Computed values

Formula  Symmetry  Method  Result
TiOBr  Pmmn  DFT-r2SCAN  cohesive energy E_coh 5.34 eV/atom
half-Heusler SnNiTi  -  PET-OMat (a learned potential that was trained on PBE), at its own relaxed structure and not DFT's  formation enthalpy -0.54 eV/atom